{"compound": "ZrHfO₄", "space_group": "Pc", "system": "silicon-for-hafnium substitution next to a missing oxygen atom, polar orthorhombic phase, Hf and Zr in alternate (001) planes, charge -2, at a 3-fold site of O, C1 symmetry, atom: the defect's Si, with 2 O, 1 Zr and 1 Hf as neighbours", "method": "r2SCAN", "largest wavenumber from the one-atom partial Hessian (rest of the lattice frozen) [1/cm]": 466, "Einstein-oscillator wavenumber ν̃_E for one atom vibrating along its second-stiffest axis in an otherwise rigid lattice [1/cm]": 437, "Einstein-oscillator wavenumber ν̃_E for one atom vibrating along its axis of smallest force constant in an otherwise rigid lattice [1/cm]": 224}
{"compound": "monoclinic ZrO₂", "system": "carbon-for-oxygen substitution next to a niobium-for-zirconium substitution, charge -2, at a 4-fold site of O, C1 symmetry, atom: the defect's C, with 1 Nb, 3 Zr and 2 O as neighbours", "method": "RPBE at r2SCAN's lattice", "largest wavenumber from the one-atom partial Hessian (rest of the lattice frozen) [1/cm]": 743}
{"compound": "monoclinic Ga₂O₃", "system": "beryllium-for-gallium substitution next to a silicon-for-gallium substitution, charge 0, at a 4-fold site of Ga, C1 symmetry, atom: the defect's Si, with 4 O as neighbours", "method": "r2SCAN", "largest wavenumber from the one-atom partial Hessian (rest of the lattice frozen) [1/cm]": 657, "Einstein-oscillator wavenumber ν̃_E for one atom vibrating along its second-stiffest axis in an otherwise rigid lattice [1/cm]": 630, "Einstein-oscillator wavenumber ν̃_E for one atom vibrating along its axis of smallest force constant in an otherwise rigid lattice [1/cm]": 586}
{"compound": "GaN", "system": "lithium interstitial defect, charge +1, C3v symmetry, atom: the defect's Li, with 3 N and 6 Ga as neighbours", "method": "r2SCAN", "largest wavenumber from the one-atom partial Hessian (rest of the lattice frozen) [1/cm]": 588, "Einstein-oscillator wavenumber ν̃_E for one atom vibrating along its second-stiffest axis in an otherwise rigid lattice [1/cm]": 582, "Einstein-oscillator wavenumber ν̃_E for one atom vibrating along its axis of smallest force constant in an otherwise rigid lattice [1/cm]": 471}
{"compound": "zinc-blende BN", "system": "oxygen-for-nitrogen substitution next to a silicon-for-boron substitution, charge 0, Cs symmetry, atom: the defect's O, with 2 B and 1 Si as neighbours", "method": "PBEsol at r2SCAN's lattice", "largest wavenumber from the one-atom partial Hessian (rest of the lattice frozen) [1/cm]": 854}
{"compound": "α-Al2O3", "space_group": "R-3c", "system": "Si on Al's site next to interstitial O, charge -1, C1 symmetry, atom: the defect's O, with 4 Al and 3 O as neighbours", "method": "r2SCAN", "largest wavenumber from the one-atom partial Hessian (rest of the lattice frozen) [1/cm]": 747, "Einstein-oscillator wavenumber ν̃_E for one atom vibrating along its second-stiffest axis in an otherwise rigid lattice [1/cm]": 588, "Einstein-oscillator wavenumber ν̃_E for one atom vibrating along its axis of smallest force constant in an otherwise rigid lattice [1/cm]": 561}
{"compound": "AlN", "system": "oxygen-for-nitrogen substitution next to an oxygen-for-nitrogen substitution, charge 0, C1 symmetry, atom: the defect's O with the shorter distance to its nearest Al, with 3 Al as neighbours", "method": "PBEsol at r2SCAN's lattice", "largest wavenumber from the one-atom partial Hessian (rest of the lattice frozen) [1/cm]": 609}
{"compound": "4H-SiC", "system": "sulfur-for-carbon substitution next to a vanadium-for-silicon substitution, 4H polytype, charge 0, Cs but nearly C3v symmetry, atom: the defect's S, with 3 Si and 1 V as neighbours", "method": "RPBE at r2SCAN's lattice", "largest wavenumber from the one-atom partial Hessian (rest of the lattice frozen) [1/cm]": 396}
{"compound": "2H-MoS₂", "system": "carbon-for-sulfur substitution next to a carbon-for-sulfur substitution, 2H polytype, at the measured lattice, charge -2, D3h symmetry, atom: one of the defect's two C, with 1 C and 3 Mo as neighbours", "method": "r2SCAN", "largest wavenumber from the one-atom partial Hessian (rest of the lattice frozen) [1/cm]": 677, "Einstein-oscillator wavenumber ν̃_E for one atom vibrating along its second-stiffest axis in an otherwise rigid lattice [1/cm]": 675, "Einstein-oscillator wavenumber ν̃_E for one atom vibrating along its axis of smallest force constant in an otherwise rigid lattice [1/cm]": 573}